First-principles data

Formula & Space group & Case & Method & Remark & Result \\
\hline
α-quartz SiO2(0001) with 9.7 F per nm² & - & etch step (*O)SiF3 + HF(g) + HF(g) → *OH + HF(g) + SiF4(g) (HF breaking the last Si-O back bond, with a second HF as the proton's relay; once the site has reacted with 1 HF), 1.44 nm² cell & r²SCAN+rVV10 & the saddle covers only a later part of the step & difference in outward supercell dipole between the transition state and the starting surface (TS minus surface) -0.15 e Å \\
Zr4Al3 & P6/mmm & Zr on Al's site & RPBE + dilute-defect thermodynamics with r²SCAN vibrations & not checked against measurements & log10 of the equilibrium defect concentration per lattice site at 400 °C in the stoichiometric crystal -9.6; lg cd at thermal equilibrium, 400 °C, +0.2 at.% Al off stoichiometry, cd per lattice site -16.5; lg cd at thermal equilibrium, 400 °C, +0.2 at.% Zr off stoichiometry, cd per lattice site -2.7 \\
Al(NMe2)3 adsorbed on Si(100)-(2×1), with one OH and one H on each dimer, and every OH on the same side of the row & - & adsorbed as the whole molecule, 0.85 per square nanometre & r²SCAN+rVV10 & at best metastable, as a reacted form is lower in r2SCAN+rVV10 & q_ads (Bader, net) 0.13 e; ΔE_vac on adsorption 0.29 eV \\
[Mn(C₂H₈N₂)(H₂O)₄]²⁺(aq) & - & octahedral, sextet, ligand bound by 2 amine N; ligand, in any protonation state: ethylenediamine & B3LYP-D4/C-PCM with 12 explicit outer waters & a structure keeps a stray imaginary mode & average distance from manganese to the coordinated amino nitrogen 2.266 Å; average manganese–water bond length 2.243 Å; H-bond count with outer waters (solute as donor) 10; number of H-bonds accepted by the solute from the outer waters 4 \\
Cu₂O(100) with 5.6 bridging OH/nm² (model of native copper oxide) & - & bis(ethylcyclopentadienyl)ruthenium adsorbed on a full inhibitor layer of butanethiol (bound by BuSH + OH* → C4H9S* + H2O; 5.6 per nm²), in-plane cell area 1.43 nm², pressure of the gas 10 Pa & transition-state theory on HSE06-D3(BJ)//r²SCAN+rVV10 & not checked against measurements; crowded by its periodic images; with estimated vibrations & base-10 logarithm of the equilibrium fractional coverage of the intact adsorbate at 250 °C, without reactions -10.0 \\
amorphous Si₂N₂O surface terminated with 1.7 NH₂, 3.4 OH and 3.4 NH groups per nm² & - & reaction AsH3 → AsH2* + H* (with the H going to the surface's N or O, opening one of the surface's Si-N bonds), in-plane cell area 1.18 nm², pressure of the gas 10 Pa & transition-state theory on optB88-vdW//r²SCAN+rVV10 & r2SCAN+rVV10 missed its lab check on sticking probabilities; its edge-sharing tetrahedra may be unusually reactive; one patch of a glass that a learned potential made; the slab has a lower form & Arrhenius parameter Ea for the rate constant from the adsorbed state at 250 °C 1.82 eV; log k (base 10, k in s⁻¹) for the surface reaction from the adsorbed state at 250 °C -6.1; log10(k_−1/s⁻¹) for the reverse step at 250 °C -2.7; log10 of the gross forward rate per site in s⁻¹ at 250 °C, not corrected for the reverse reaction -14.1 \\
tungsten silicide & I4/mmm & unsupported Ø 0.77 nm nanowire with [001] axial orientation, made, 27 atoms per unit cell, composition W₉Si₁₈ & RPBE on rescaled r²SCAN geometries & run without spin, though it may be magnetic & N(EF) 0.927 states/(eV atom) \\
a-HfO₂ functionalized with OH at 6.7 groups/nm² & - & S atom (in ClOS; bonded to O and Cl, and to O of the surface; accepting an H bond from O) of reacted SOCl2 (split into ClO2S (with O from the slab, on Hf) and Cl (on Hf)), adsorbate coverage of 0.84 per nm² & HSE06 ΔSCF on r²SCAN+rVV10 geometries & its lab check passed, but had no case like this; one small patch, and a learned potential made the glass; other products may be lower; less sure, as electrons probably drifted into a level that the hole pulls down & S 2p3/2 core ionization energy (relative to the vacuum level of the surface with no adsorbate, calibrated using one experimental peak) 171.79 eV \\
alpha-AlF₃ (011̄2), 5-fold coordinated site & - & reaction Al* + 3 F* + 2 Ga(NMe2)3(g) → Al vacancy + AlF(NMe2)2(g) + 2 GaF(NMe2)2(g) at a top Al atom (originally bonded to 5 F), periodic surface cell, 1.92 nm² in area & r²SCAN+rVV10 & this method missed its lab check on which materials etch & ΔE_rxn per atom removed (overall reaction) 6.24 eV \\
reaction of adsorbed H₂O with adsorbed Cl to form adsorbed HCl and adsorbed OH on the Al-terminated (110) facet of Al₃Ta & - & - & r²SCAN+rVV10//rev-vdW-DF2 & the same calculation in rev-vdW-DF2 missed its lab check; a lower minimum lies just before the saddle & transition-state energy relative to the separately adsorbed reactants 0.56 eV \\
rhombohedral-stacked WSe₂ bilayer in the AbA BcB configuration & - & P⊥ = 4 GPa, sites bottom → top, anions uppercase & HSE06 on r²SCAN+rVV10 geometries & not checked against measurements & calculated Eg 1.58 eV \\
gas-phase reaction Ge2H6 + HF → GeH3F + GeH4 & - & - & ωB97M-V//PBE0-D3(BJ) & not checked against measurements; the barrier from the reactants' complex may be much higher & single-step enthalpy barrier at 298 K from separated reactants 176.4 kJ/mol; apparent Gibbs free energy barrier of the single step at 298 K and 1 bar, relative to infinitely separated reactants 211 kJ/mol; apparent Gibbs free energy barrier of the single step at 500 K and 1 bar, relative to infinitely separated reactants 235 kJ/mol; apparent Gibbs free energy barrier of the single step at 700 K and 1 bar, relative to infinitely separated reactants 259 kJ/mol \\
third intermediate in the aqueous cleavage of the Ge-Ge bond of Ge(GeH3)F2-GeH3 (a cluster model of germanium) by F⁻ & - & 3 further explicit waters, etchant at 1 mol/L, associative path; at this point: with the bond broken and a new group on the center & ωB97M-V/SMD//B3LYP-D4 & - & IAO charge on the central Ge atom 1.45 e; partial charge on the leaving germanium from intrinsic atomic orbital analysis -0.37 e; bond order (Wiberg) of the new Ge–O linkage 0.38 \\
amorphous InGaZnO_x (In/Ga/Zn molar ratio 10/1/1) & - & O atom (neighbours In at 2.07 Å (which has 5 O), In at 2.10 Å (6 O), In at 2.10 Å (6 O)), undefected host, quenched structure no. 2, broadening width 1 eV, energies corrected to reproduce the experimental peak in ZnO & LAK with a full core hole on r²SCAN geometries & such values missed their lab check; a learned potential made the glass & onset energy of the oxygen K-edge NEXAFS spectrum at the 0.25 Mb level 531.40 eV; center of gravity of the O K-edge absorption from 528 to 548 eV 537.94 eV; 1st peak energy in O K-XANES (of 2 peaks) 533.5 eV; energy of the 2nd of 2 maxima in the oxygen K-edge X-ray absorption spectrum 538.9 eV \\
gas-phase reaction ReI(CO)5 → ReI(CO)4 + CO & - & - & PBE0-D3(BJ) & - & Re-C bond length to the leaving ligand in the reactant 2.001 Å; total Mayer-Wiberg bond order to the leaving ligand 0.79; relaxed force constant of the breaking bond 246 N/m; atoms-in-molecules (AIM) charge on the leaving ligand in the reactant -0.15 e; bond snapping energy (electronic, unrelaxed fragments) 207 kJ/mol \\
4H-SiC & P63mc & interstitial Si, 4H polytype, charge -2, on the Si site with 4 C at 1.88 to 1.89 Å, atom: C with 4 Si at 1.78 to 1.92 Å, 1.9 Å from the defect & HSE06 ΔSCF on r²SCAN geometries & such values missed their lab check & C 1s XPS chemical shift vs. the equivalent site in the defect-free crystal -1.55 eV; C 1s core-level shift with respect to the site-averaged pristine bulk value -1.52 eV \\